Computed values

Q: What does HSE06 with spin–orbit coupling give for the Al0.25Ga0.75Sb/Al0.375Ga0.625Sb heterojunction, coherently strained to (001)-oriented Al0.375Ga0.625Sb?
A: The CBO (second layer − the first layer) is 0.132 eV, the VBO (first layer − the second layer) is 0.061 eV, the calculated energy gap of the first layer is 0.855 eV and the calculated energy gap of the second layer is 1.048 eV.

Task: estimate the r²SCAN with HSE06 band edges result for the PdSb/β-Ga2O3(100) contact (remark: this method failed its lab check).
Answer: electron barrier height 1.29 eV and hole barrier height 2.90 eV

Q: What does r²SCAN with HSE06 band edges give for the TiSi2/F-terminated diamond(100) contact (remark: this method failed its lab check)?
A: The electron barrier height is 0.69 eV and the hole barrier height is 4.61 eV.

Task: estimate the r²SCAN+rVV10 result for the Pb(001)–SiC(10−10) (4H type) interface.
Answer: interface spacing 1.94 Å

Task: estimate the r²SCAN+rVV10 result for orthorhombic PtGe(001) on tetragonal Pr2O2Te(101) (remark: this method failed a lab check: work of separation).
Answer: interfacial work of separation 0.92 J/m²

Task: estimate the r²SCAN+rVV10 result for trigonal PtSe2(0001) on orthorhombic InPO4(010).
Answer: closest atomic contact across the interface 2.87 Å and interfacial dipole -1.15 eV

Task: estimate the HSE06 with spin–orbit coupling result for the MgSe0.8125Te0.1875/CdSe0.8125Te0.1875 heterojunction, coherently strained to (001)-oriented GaSb.
Answer: CBO (second layer − the first layer) -1.156 eV, VBO (first layer − the second layer) -0.616 eV, calculated energy gap of the first layer 2.961 eV and calculated energy gap of the second layer 1.189 eV

Q: What does r²SCAN+rVV10 with HSE06 band edges give for SiO2(101) [P4_12_12] covered by hexagonal Ti(0001) (remark: this method failed a lab check: a barrier's change between two metals on one substrate)?
A: The electron barrier height is 2.08 eV and the hole barrier height is 5.48 eV.
In the lab, Ti on SiO2 (amorphous) shows a Schottky barrier for electrons of 2.7 eV (film, metal-SiO2-Si(100) tunnel diodes, oxide 2-4 nm, mean value, C-V curves).